Si4O5N2 glass, reaction Si-N + H2 → Si-H + H-N of one molecule with one Si-N bond, mean value for 3 representative bonds
functional: rev-vdW-DF2 on r²SCAN+rVV10 geometries
remark: the same calculation in r2SCAN+rVV10 missed its lab check on reaction energies; a learned potential made the glass; at some sites the attacked bond doesn't fully break
E(product) − E(empty glass) − E(free molecule): 1.41 eV

InAlP2 (P-4m2) with Mg on 3.12% of the Al sites (3.4×10²⁰ cm⁻³), ordered alloy, periodic array of neutral dopants, at the undoped r2SCAN lattice, no spin-orbit coupling
functional: r²SCAN
remark: not checked against measurements
number of free holes contributed by each dopant atom: 1

gaseous POBr, name: bromooxophosphorus
functional: binary-encounter-Bethe (BEB) theory on Hartree-Fock orbitals with an ωB97M-V threshold
remark: this method missed its lab check
peak value of the total electron ionisation cross-section Q_ion: 7.85 Å²

baddeleyite-type hafnium oxide, defect pair of Hf-site Ta and Hf-site Lu (Ta_Hf–Lu_Hf), charge +1, spin 1/2, about C1 symmetry, nucleus: Hf with 7 O at 2.06 to 2.18 Å, 2.16 Å from the atom with the most spin
functional: HSE06
remark: the isotropic part lacks core polarization
¹⁷⁷Hf Fermi contact hyperfine interaction: -16.8 MHz
¹⁷⁷Hf anisotropic hyperfine parameter b (A∥ = a + 2b): -0.72 MHz

α-cristobalite SiO2(101) slab bearing 4.9 single silanols (≡Si-OH) per square nanometer of surface, loss peak (mostly the O-H stretch of hydrogen-bonded OH bonded to Si) in the infrared difference spectrum (after less before, reacting groups only, field normal to the surface, 20 cm-1 line width) of the step O-HfCl3* + tBuOH → O-HfCl2(OtBu)* + HCl (earlier: HfCl4 binds at O-H and loses Cl as HCl), supercell cross-section 1.6 nm²
functional: r²SCAN+rVV10
remark: not checked against measurements; the product may have lower forms
magnitude of the negative IR difference peak per cell, as the intensity of one line of equal height: 110 km/mol

gaseous TiI, name: titanium monoiodide
functional: binary-encounter-Bethe (BEB) theory on G0W0 levels//ωB97X-D3(BJ)
remark: not checked against measurements
electron-impact TICS at 50 eV: 11.0 Å²
electron-impact TICS at 70 eV: 10.9 Å²
electron-impact TICS at 100 eV: 10.0 Å²
electron-impact TICS at 200 eV: 7.52 Å²
electron-impact TICS at 500 eV: 4.26 Å²
electron-impact TICS at 1000 eV: 2.55 Å²

individual C atom on a defect-free, free-standing trigonal prismatic (1H) MoS2 monolayer
functional: RPBE-D3(0) on r²SCAN+rVV10 geometries
remark: r2SCAN+rVV10 missed the one such barrier measured; bonds of the sheet break open; a trap on the path costs more to leave; only between two bound sites, not for getting free; partly strain, at r2SCAN+rVV10's lattice constant
sheet-crossing barrier Eb referenced to the landing site: 0.57 eV

CH3C(CH)NH2 adsorbed on Co/Si-terminated CoSi2(110)
functional: rev-vdW-DF2
smallest bond length between C of the adsorbate and Si of the surface: 1.87 Å
smallest bond length between C of the adsorbate and Co of the surface: 2.04 Å
smallest bond length between N of the adsorbate and Si of the surface: 1.96 Å
d_max(C-C) within the adsorbate: 1.50 Å
internal C-N bond length of the adsorbate: 1.50 Å